Q: What does ωB97M-V/SMD//B3LYP-D4 give for the third transition state (TS3) in the aqueous cleavage of the Si-Si bond of SiF₃-SiH₂OH, a cluster model of silicon, by OH⁻ (3 further explicit waters, etchant at 1 mol/L, associative path; at this point: 3 H transfers)?
A: The intrinsic atomic orbital charge on the central Si is 2.01 e and the intrinsic atomic orbital charge on the leaving Si is 0.23 e.

Task: estimate the DD-PBE0 on HSE06 geometries result for a gold-on-silicon substitution (Au(Si)) in zinc-blende SiGe (an ordered alloy, charge 0, spin 1/2, about Cs symmetry, nucleus: Si with 4 Ge at 2.39 to 2.40 Å, 4.64 Å from the atom with the most spin, mean of 2 alike) (remark: not the lowest state that a search found; the ground state is unsure; sensitive to the k-mesh).
Answer: net spin on the atom (in its Voronoi cell) 0.021 electrons

Task: estimate the hybrid DFT (HSE06) result for a pair made of a silicon-on-boron substitution and a silicon-on-boron substitution (Si(B)–Si(B)) in zinc-blende boron nitride (most stable geometry for each charge state) (remark: not checked against measurements).
Answer: lowest principal value of the elastic dipole (positive if it expands the crystal) (charge +1, Fermi level at the valence band top) 28.1 eV, middle principal value of the elastic dipole (positive if it expands the crystal) (charge +1, Fermi level at the valence band top) 37.4 eV and highest principal value of the elastic dipole (positive if it expands the crystal) (charge +1, Fermi level at the valence band top) 38.9 eV

Q: What does hybrid DFT (HSE06) give for Hf on Al's site next to Sc on Al's site in wurtzite AlN (space group P63mc) (charge 0, spin 1/2, about C1 symmetry, nucleus: Sc with 4 N at 2.05 to 2.11 Å, part of the defect and with the most spin)?
A: The net spin on the atom (in its Voronoi cell) is 0.306 electrons, the net s spin on the atom (in its PAW sphere) is 0.006 electrons, the net p spin on the atom (in its PAW sphere) is 0.029 electrons and the net d spin on the atom (in its PAW sphere) is 0.197 electrons.

Q: What does one-shot HSE06 on r2SCAN+rVV10 orbitals and geometries give for an unsupported 3-cation-layer HfO₂ (101) slab cleaved from the tetragonal P42/nmc phase (Miller indices referred to a 3.6 × 3.6 × 5.2 Å cell, clean surface) (remark: not checked against measurements; it may have no barrier to the lower form; only metastable)?
A: The surface energy (mean of both faces) is 1.19 J/m² and the energy relative to the bulk monoclinic (P21/c) phase is 710.1 meV per cation.

Task: estimate the HISS result for an O dangling bond (backed by one Si) with added F near the interface of SiO2 on Si(001) (4.0 Å into the amorphous SiO2 from interface 1) (remark: one site in one model; a lower structure may be missing; the passivant doesn't stay bonded at the defect; the defect moves or rebonds away from this site; the same calculation in HSE06 missed its lab check).
Answer: transition level above valence band of Si (-1/-2) 0.80 eV

Task: estimate the harmonic transition-state theory on r2SCAN+rVV10//rev-vdW-DF2 result for the reaction Al(CH3)3* → Al(CH3)2* + CH3* on Mo(321) precovered with 6.3 Br per nm² (1.11 nm² cell) (remark: the same calculation in rev-vdW-DF2 missed its lab check on clean surfaces' barriers; an adsorbed state may be short-lived; may be too fast, as any rise to the separated fragments isn't counted).
Answer: log10 of the forward rate constant in s⁻¹ (200 °C) 10.8, log10 of the forward rate constant in s⁻¹ (300 °C) 11.2 and log10 of the forward rate constant in s⁻¹ (400 °C) 11.5

Task: estimate the hybrid DFT (HSE06) result for a pair made of a lithium-on-zinc substitution and a sodium-on-zinc substitution (Li(Zn)–Na(Zn)) in wurtzite zinc oxide (charge -1, spin 1/2, about C1 symmetry, nucleus: O with 1 Li at 1.93 Å and 3 Zn at 1.93 to 1.95 Å, 2.92 Å from the atom with the most spin).
Answer: net p spin on the atom (in its PAW sphere) 0.047 electrons

Task: estimate the LAK on r2SCAN geometries result for an O atom (bonded to 3 In and 1 Zn; 3.87 Å from the defect) at interstitial H (charge -1; as H on metal; nearest metals In at 1.8 Å, In at 3.1 Å, In at 3.4 Å, In at 3.5 Å and In at 3.5 Å) in amorphous multicomponent oxide with In, Ga and Zn cations in a mole ratio of 4:1:1 (remark: such values missed their lab check; a learned potential made the glass; usually not the lowest form at this charge; the sign means little, as η is near 1).
Answer: quadrupole coupling C_Q of ¹⁷O -1.67 MHz

Q: What does RPBE at r2SCAN's lattice give for a pair made of silicon on the carbon site and a nitrogen interstitial (Si(C)–Nᵢ) in 4H-silicon carbide (4H polytype, charge +1, C1 symmetry, local vibrational mode: the 3rd highest of 5, in a phonon gap) (remark: its lab check passed, but had no case like this)?
A: The harmonic wavenumber is 672 cm-1.

Task: estimate the RPBE-D3(0) on r2SCAN+rVV10 geometries result for one F atom on a free-standing trigonal-prismatic (1H) WS₂ monolayer with one missing S in each face at the closest possible spacing (at the saddle point for passage through the sheet) (remark: bonds of the sheet break open).
Answer: net spin moment 1 μB, size of the largest atomic moment that opposes the main one (in its PAW sphere) 0.74 μB and size of the largest atomic moment (in its PAW sphere) 0.78 μB

Task: estimate the r2SCAN+rVV10 result for the band of the rock of CH2 bonded to C and Si (mixed with the antisymmetric Si-O stretch of O bonded to C and Si; one mode per cell) at the reacting site after the step O-H* + Si(nPr)(OMe)3 → O-Si(nPr)(OMe)2* + MeOH on hydroxylated α-cristobalite SiO₂(101) (single silanols, 4.9 OH/nm²) (supercell cross-section 1.6 nm²) (remark: such values missed their lab check in r2SCAN+rVV10; the product may have lower forms; less sure, as it couples to atoms that were held).
Answer: harmonic wavenumber 711 cm-1

Task: estimate the transition-state theory on r2SCAN+rVV10 result for one H2O molecule in methylated silica glass (SiCOH) with three Si atoms for every two methyl groups (simulation cell Si₂₇C₁₈O₄₅H₅₄) (at one cell's bottleneck, in a ring of 12 Si and 12 O atoms, centred 2.22 Å from the nearest atom of the undisturbed glass, closest contact H to H 1.95 Å) (remark: not checked against measurements; the glass is a bond-switching model; a lower path may be missing; uncertain by an order of magnitude or more; a real film may be far more permeable).
Answer: log10 of the permeability in mol/(m s Pa) (that cell's, dilute gas, 200 °C) -16.1 and log10 of the permeability in mol/(m s Pa) (that cell's, dilute gas, 400 °C) -15.7

Task: estimate the HSE06+D3(BJ) result for (V_O + N) near the interface of monolayer MoS₂ with an overlying amorphous HfO₂ film (1.1 Å deep in a-HfO₂, measured from interface 1) (remark: one site in one model).
Answer: net spin moment (charge state +1) 0.00 μB, length of the N atom's shortest bond, to S (charge state +1) 1.541 Å and intrinsic atomic orbital (IAO) charge of the N atom (charge state +1) -0.99 e

Task: estimate the DFT (r2SCAN) result for an O atom (neighbours Zn at 2.02 Å (which has 4 O), In at 2.10 Å (5 O), In at 2.14 Å (4 O), In at 2.19 Å (6 O)) in indium zinc oxide (amorphous, 2 In per 1 Zn) (pristine structure from quench run 6) (remark: not checked against measurements; a learned potential made the glass).
Answer: initial-state O 1s binding-energy shift (relative to its element's mean in the defect-free film) 0.41 eV

Task: estimate the DFT (r2SCAN) result for NiAl3 (space group Pnma) (cementite-type structure, axes c < a < b, in tension along [010], other stresses relaxed) (remark: past the first instability in r2SCAN).
Answer: transverse strain (perpendicular to the load and to [100], at 12.5% tensile strain) 0.7 %, transverse strain (perpendicular to the load and to [100], at 13.5% tensile strain) 0.9 %, transverse strain (perpendicular to the load and to [100], at 15% tensile strain) 1.3 % and transverse strain (perpendicular to the load and to [100], at 17.5% tensile strain) 2.3 %